Computed values

Within r2SCAN+rVV10, P-3m1 CaMg2Bi2(0001) on I41/a BaMoO4(001) is found to have a work of interfacial separation of 0.835 J/m2, a shortest nearest-neighbor distance across the interface of 1.99 Å and an interface dipole of 0.508 eV.
a film of CuAl(001) (C2/m) on CuS(0001) (P6<sub>3</sub>/mmc) was studied in r2SCAN+rVV10, where its work of interfacial separation equals 1.60 J/m2 and its shortest nearest-neighbor distance across the interface equals 2.27 Å.
Within r2SCAN+rVV10, a film of GaN(110) (F-43m) on RbCaF<sub>3</sub>(110) (Pm-3m) is found to have a work of interfacial separation of 1.12 J/m2, a shortest nearest-neighbor distance across the interface of 1.88 Å and an interface dipole of 1.12 eV.
P21/c CaTiSiO5(100) on P63/mmc BaAgSb(0001) was studied in r2SCAN+rVV10, where its work of interfacial separation equals 0.744 J/m2, its shortest nearest-neighbor distance across the interface equals 2.51 Å and its interface dipole equals 2.20 eV.
Within r2SCAN+rVV10, P-3m1 HfTe2(0001) on F-43m ZnS(110) (remark: this method failed a lab check: work of separation) is found to have a work of interfacial separation of 0.216 J/m2.
a film of Li(100) (Im-3m) on Mo<sub>3</sub>Si(100) (Pm-3n), fit 3 was studied in r2SCAN+rVV10, where its work of interfacial separation equals 2.32 J/m2, its shortest nearest-neighbor distance across the interface equals 2.48 Å and its work function difference (Li minus Mo<sub>3</sub>Si) equals -1.04 eV.
I41/amd Sn(110) on P6/mmm HfB2(0001), fit 3 was studied in r2SCAN+rVV10, where its work of interfacial separation equals 3.11 J/m2, its shortest nearest-neighbor distance across the interface equals 2.90 Å and its work function difference (Sn minus HfB<sub>2</sub>) equals -0.329 eV.
Within r2SCAN+rVV10, a film of Ba<sub>2</sub>ZrS<sub>4</sub>(001) (I4/mmm) on AlN(10-10) (P6<sub>3</sub>mc) is found to have a work of interfacial separation of 1.58 J/m2, a shortest nearest-neighbor distance across the interface of 2.36 Å and an interface dipole of -1.62 eV.
P42/mnm TiO2(101) on I41/amd NbBO4(110) was studied in r2SCAN+rVV10, where its work of interfacial separation equals 2.29 J/m2 and its shortest nearest-neighbor distance across the interface equals 1.85 Å.
a film of MgSc<sub>2</sub>S<sub>4</sub>(100) (Fd-3m) on LiBr(100) (Fm-3m) was studied in r2SCAN+rVV10, where its work of interfacial separation equals 0.354 J/m2, its shortest nearest-neighbor distance across the interface equals 2.33 Å and its interface dipole equals 1.53 eV.
a film of CdS(10-10) (P6<sub>3</sub>mc) on BaZrO<sub>3</sub>(100) (Pm-3m) was studied in r2SCAN+rVV10, where its work of interfacial separation equals 0.742 J/m2, its shortest nearest-neighbor distance across the interface equals 2.19 Å and its interface dipole equals 2.48 eV.
Within r2SCAN+rVV10, Ag(001) on NaF(110) (rock salt structure) (remark: this method failed a lab check: a work of adhesion's change between two substrates) is found to have a work of separation (WoS) of 0.490 J/m2, a work of adhesion (capped at twice the metal surface energy) of 0.485 J/m2 and an equilibrium contact angle of 129 °.
Within r2SCAN+rVV10, a film of HfSi(210) (Pnma) on TiGe<sub>2</sub>(111) (Fddd) is found to have a work of interfacial separation of 2.35 J/m2, a shortest nearest-neighbor distance across the interface of 2.49 Å and a work function difference (HfSi minus TiGe<sub>2</sub>) of -0.280 eV.
Within r2SCAN+rVV10, a film of CdS(110) (F-43m) on BAs(110) (F-43m) is found to have a work of interfacial separation of 0.849 J/m2, a shortest nearest-neighbor distance across the interface of 1.92 Å and an interface dipole of -0.502 eV.
a film of V<sub>6</sub>Si<sub>5</sub>(010) (Ibam) on ScAl<sub>3</sub>(111) (Pm-3m) was studied in r2SCAN+rVV10, where its work of interfacial separation equals 2.87 J/m2, its shortest nearest-neighbor distance across the interface equals 2.48 Å and its work function difference (V<sub>6</sub>Si<sub>5</sub> minus ScAl<sub>3</sub>) equals -0.0809 eV.
a film of Cu(100) (Fm-3m) on CaBr<sub>2</sub>(100) (Pnnm), fit 4 was studied in r2SCAN+rVV10 (remark: this method failed a lab check: work of separation), where its work of interfacial separation equals 0.496 J/m2.
a film of FePt(001) (P4/mmm) on KNiF<sub>3</sub>(100) (Pm-3m) was studied in r2SCAN+rVV10 (remark: this method failed a lab check: work of separation), where its work of interfacial separation equals 2.01 J/m2.
Within r2SCAN+rVV10, a film of CaZn<sub>2</sub>P<sub>2</sub>(10-11) (P-3m1) on MoO<sub>3</sub>(100) (Pnma) is found to have a work of interfacial separation of 0.866 J/m2, a shortest nearest-neighbor distance across the interface of 2.05 Å and an interface dipole of -2.55 eV.
Within r2SCAN+rVV10, a film of TmAu(110) (Pm-3m) on PbTiO<sub>3</sub>(210) (P4mm), fit 3 (remark: this method failed a lab check: work of separation) is found to have a work of interfacial separation of 2.53 J/m2.
Within r2SCAN+rVV10, a film of Ba<sub>3</sub>SnO(110) (Pm-3m) on MgAl<sub>2</sub>O<sub>4</sub>(110) (Fd-3m) (remark: this method failed a lab check: work of separation) is found to have a work of interfacial separation of 1.20 J/m2.
Within r2SCAN+rVV10, Sr<sub>2</sub>TiO<sub>4</sub>(001) covered by V(110) (remark: this method failed a lab check: a work of adhesion's change between two substrates) is found to have a work of separation (WoS) of 1.64 J/m2, a work of adhesion (capped at twice the metal surface energy) of 1.64 J/m2 and an equilibrium contact angle of 116 °.
a film of TlSbTe<sub>2</sub>(10-14) (R-3m) on BaSnO<sub>3</sub>(100) (Pm-3m) was studied in r2SCAN+rVV10, where its work of interfacial separation equals 0.722 J/m2, its shortest nearest-neighbor distance across the interface equals 2.16 Å and its interface dipole equals 0.106 eV.
a film of SmRh(110) (Pm-3m) on TmMg(100) (Pm-3m) was studied in r2SCAN+rVV10, where its work of interfacial separation equals 2.70 J/m2, its shortest nearest-neighbor distance across the interface equals 2.65 Å and its work function difference (SmRh minus TmMg) equals 0.389 eV.
Within r2SCAN+rVV10, a film of Ba<sub>2</sub>In<sub>2</sub>O<sub>5</sub>(100) (Ima2) on CdSiAs<sub>2</sub>(101) (I-42d) is found to have a work of interfacial separation of 1.66 J/m2, a shortest nearest-neighbor distance across the interface of 1.60 Å and an interface dipole of 0.563 eV.